Q: What does r2SCAN+DMFT at 600 K with a fixed double counting, paramagnetic, with an assumed rate for phonons give for LiMnFeSiN4 (I-4) (double counting: fixed, bands: r2scan, kelvin: 600)?
A: The electrical resistivity at 600 K from dynamical mean-field theory is 230 micro-ohm cm.

Task: estimate the r2SCAN+DMFT at 600 K with a fixed double counting, paramagnetic, with an assumed rate for phonons result for Cu3Co (P-6m2, hexagonal) (double counting: fixed, bands: r2scan, kelvin: 600) (remark: with mostly assumed scattering).
Answer: electrical resistivity at 600 K from dynamical mean-field theory 31 micro-ohm cm